γ-PdCl2 in No. 14 was studied in r2SCAN+rVV10, where its one-dimensional rms displacement of Pd atoms at 298 K equals 0.113 Å and its one-dimensional rms displacement of Cl atoms at 298 K equals 0.135 Å. Within r2SCAN+rVV10, K4SnTe2Se2 in Pnma is found to have a one-dimensional rms displacement of K atoms at 298 K of 0.183 Å, a one-dimensional rms displacement of Sn atoms at 298 K of 0.136 Å, a one-dimensional rms displacement of Te atoms at 298 K of 0.166 Å and a one-dimensional rms displacement of Se atoms at 298 K of 0.152 Å. Within DFT-r2SCAN, Hg2SrO2Cl2 in No. 14 is found to have a one-dimensional rms displacement of Sr atoms at 298 K of 0.109 Å, a one-dimensional rms displacement of Hg atoms at 298 K of 0.113 Å, a one-dimensional rms displacement of O atoms at 298 K of 0.113 Å and a one-dimensional rms displacement of Cl atoms at 298 K of 0.134 Å. Within DFT-r2SCAN, CuFe2Ge2 in No. 51 is found to have a one-dimensional rms displacement of Fe atoms at 298 K of 0.070 Å, a one-dimensional rms displacement of Cu atoms at 298 K of 0.096 Å and a one-dimensional rms displacement of Ge atoms at 298 K of 0.079 Å. Within r2SCAN+rVV10, Ca5As4 in No. 64 is found to have a one-dimensional rms displacement of Ca atoms at 298 K of 0.101 Å and a one-dimensional rms displacement of As atoms at 298 K of 0.096 Å. FeNa4O3 in No. 9 was studied in r2SCAN+U, where its one-dimensional rms displacement of Na atoms at 298 K equals 0.125 Å, its one-dimensional rms displacement of Fe atoms at 298 K equals 0.097 Å and its one-dimensional rms displacement of O atoms at 298 K equals 0.108 Å. ScMnY2S6 in No. 14 was studied in DFT-r2SCAN, where its one-dimensional rms displacement of Y atoms at 298 K equals 0.098 Å, its one-dimensional rms displacement of Mn atoms at 298 K equals 0.089 Å, its one-dimensional rms displacement of Sc atoms at 298 K equals 0.089 Å and its one-dimensional rms displacement of S atoms at 298 K equals 0.093 Å. Within r2SCAN+U, VMg4O5 in No. 87 is found to have a one-dimensional rms displacement of Mg atoms at 298 K of 0.064 Å, a one-dimensional rms displacement of V atoms at 298 K of 0.053 Å and a one-dimensional rms displacement of O atoms at 298 K of 0.063 Å. Within r2SCAN+U, Ca2CoZrO6 in P21/c is found to have a one-dimensional rms displacement of Ca atoms at 298 K of 0.082 Å, a one-dimensional rms displacement of Co atoms at 298 K of 0.051 Å, a one-dimensional rms displacement of Zr atoms at 298 K of 0.057 Å and a one-dimensional rms displacement of O atoms at 298 K of 0.079 Å. FeKH4P4O14 in No. 2 was studied in r2SCAN+U+rVV10, where its one-dimensional rms displacement of K atoms at 298 K equals 0.142 Å, its one-dimensional rms displacement of Fe atoms at 298 K equals 0.086 Å, its one-dimensional rms displacement of H atoms at 298 K equals 0.155 Å, its one-dimensional rms displacement of P atoms at 298 K equals 0.089 Å and its one-dimensional rms displacement of O atoms at 298 K equals 0.116 Å. Bi2RbBr7 in No. 2 was studied in r2SCAN+rVV10, where its one-dimensional rms displacement of Rb atoms at 298 K equals 0.266 Å, its one-dimensional rms displacement of Bi atoms at 298 K equals 0.165 Å and its one-dimensional rms displacement of Br atoms at 298 K equals 0.203 Å. Within r2SCAN+rVV10, AlKTe2 in No. 140 is found to have a one-dimensional rms displacement of K atoms at 298 K of 0.152 Å, a one-dimensional rms displacement of Al atoms at 298 K of 0.116 Å and a one-dimensional rms displacement of Te atoms at 298 K of 0.116 Å. Within DFT-r2SCAN, YCaP7O20 in No. 15 is found to have a one-dimensional rms displacement of Ca atoms at 298 K of 0.096 Å, a one-dimensional rms displacement of Y atoms at 298 K of 0.087 Å, a one-dimensional rms displacement of P atoms at 298 K of 0.100 Å and a one-dimensional rms displacement of O atoms at 298 K of 0.146 Å. ZrCu2Na2S4 in No. 12 was studied in DFT-r2SCAN, where its one-dimensional rms displacement of Na atoms at 298 K equals 0.154 Å, its one-dimensional rms displacement of Cu atoms at 298 K equals 0.120 Å, its one-dimensional rms displacement of Zr atoms at 298 K equals 0.092 Å and its one-dimensional rms displacement of S atoms at 298 K equals 0.095 Å. CrSnIrO6 in P42nm was studied in r2SCAN+U, where its one-dimensional rms displacement of Cr atoms at 298 K equals 0.053 Å, its one-dimensional rms displacement of Sn atoms at 298 K equals 0.053 Å, its one-dimensional rms displacement of Ir atoms at 298 K equals 0.045 Å and its one-dimensional rms displacement of O atoms at 298 K equals 0.068 Å. ordered W0.875Mo0.125 in No. 229 was studied in DFT-r2SCAN, where its one-dimensional rms displacement of W atoms at 298 K equals 0.046 Å and its one-dimensional rms displacement of Mo atoms at 298 K equals 0.047 Å. Bi2SbSe3 in No. 164 was studied in r2SCAN+rVV10, where its one-dimensional rms displacement of Bi atoms at 298 K equals 0.114 Å, its one-dimensional rms displacement of Sb atoms at 298 K equals 0.134 Å and its one-dimensional rms displacement of Se atoms at 298 K equals 0.106 Å. Mo2LaSrO8 in No. 82 was studied in r2SCAN+U, where its one-dimensional rms displacement of Sr atoms at 298 K equals 0.085 Å, its one-dimensional rms displacement of La atoms at 298 K equals 0.078 Å, its one-dimensional rms displacement of Mo atoms at 298 K equals 0.083 Å and its one-dimensional rms displacement of O atoms at 298 K equals 0.104 Å. CsCrC2O6 in No. 148 was studied in r2SCAN+U, where its one-dimensional rms displacement of Cs atoms at 298 K equals 0.132 Å, its one-dimensional rms displacement of Cr atoms at 298 K equals 0.078 Å, its one-dimensional rms displacement of C atoms at 298 K equals 0.084 Å and its one-dimensional rms displacement of O atoms at 298 K equals 0.101 Å. SnPtY in No. 189 was studied in DFT-r2SCAN, where its one-dimensional rms displacement of Y atoms at 298 K equals 0.079 Å, its one-dimensional rms displacement of Pt atoms at 298 K equals 0.080 Å and its one-dimensional rms displacement of Sn atoms at 298 K equals 0.074 Å. chalcopyrite GaAs0.5P0.5 was studied in DFT-r2SCAN, where its one-dimensional rms displacement of Ga atoms at 298 K equals 0.087 Å, its one-dimensional rms displacement of As atoms at 298 K equals 0.081 Å and its one-dimensional rms displacement of P atoms at 298 K equals 0.080 Å. Mg2K2Si2O7 in No. 162 was studied in DFT-r2SCAN, where its one-dimensional rms displacement of K atoms at 298 K equals 0.092 Å, its one-dimensional rms displacement of Mg atoms at 298 K equals 0.072 Å, its one-dimensional rms displacement of Si atoms at 298 K equals 0.057 Å and its one-dimensional rms displacement of O atoms at 298 K equals 0.075 Å. Within DFT-r2SCAN, Mo3B2 in No. 127 is found to have a one-dimensional rms displacement of Mo atoms at 298 K of 0.051 Å and a one-dimensional rms displacement of B atoms at 298 K of 0.065 Å. PdGeS in No. 29 was studied in DFT-r2SCAN, where its one-dimensional rms displacement of Pd atoms at 298 K equals 0.065 Å, its one-dimensional rms displacement of Ge atoms at 298 K equals 0.072 Å and its one-dimensional rms displacement of S atoms at 298 K equals 0.071 Å. alpha-Li3BO3 was studied in DFT-r2SCAN, where its one-dimensional rms displacement of Li atoms at 298 K equals 0.106 Å, its one-dimensional rms displacement of B atoms at 298 K equals 0.077 Å and its one-dimensional rms displacement of O atoms at 298 K equals 0.088 Å. Within DFT-r2SCAN, hexagonal perovskite Ta4Ba5O15 is found to have a one-dimensional rms displacement of Ba atoms at 298 K of 0.080 Å, a one-dimensional rms displacement of Ta atoms at 298 K of 0.058 Å and a one-dimensional rms displacement of O atoms at 298 K of 0.088 Å. Within r2SCAN+rVV10, Ba5P9 in Fdd2 is found to have a one-dimensional rms displacement of Ba atoms at 298 K of 0.120 Å and a one-dimensional rms displacement of P atoms at 298 K of 0.128 Å. Within DFT-r2SCAN, Ga5Ba6O in No. 167 is found to have a one-dimensional rms displacement of Ba atoms at 298 K of 0.122 Å, a one-dimensional rms displacement of Ga atoms at 298 K of 0.121 Å and a one-dimensional rms displacement of O atoms at 298 K of 0.126 Å. Be2CdSe3 in No. 43 was studied in DFT-r2SCAN, where its one-dimensional rms displacement of Cd atoms at 298 K equals 0.112 Å, its one-dimensional rms displacement of Be atoms at 298 K equals 0.102 Å and its one-dimensional rms displacement of Se atoms at 298 K equals 0.089 Å. ZnBaSi3O8 in No. 2 was studied in DFT-r2SCAN, where its one-dimensional rms displacement of Ba atoms at 298 K equals 0.108 Å, its one-dimensional rms displacement of Zn atoms at 298 K equals 0.091 Å, its one-dimensional rms displacement of Si atoms at 298 K equals 0.080 Å and its one-dimensional rms displacement of O atoms at 298 K equals 0.114 Å. AlPd2Sr2 in No. 43 was studied in DFT-r2SCAN, where its one-dimensional rms displacement of Sr atoms at 298 K equals 0.112 Å, its one-dimensional rms displacement of Pd atoms at 298 K equals 0.112 Å and its one-dimensional rms displacement of Al atoms at 298 K equals 0.105 Å. ZnLi2GeO4 in No. 7 was studied in DFT-r2SCAN, where its one-dimensional rms displacement of Li atoms at 298 K equals 0.104 Å, its one-dimensional rms displacement of Zn atoms at 298 K equals 0.085 Å, its one-dimensional rms displacement of Ge atoms at 298 K equals 0.071 Å and its one-dimensional rms displacement of O atoms at 298 K equals 0.085 Å.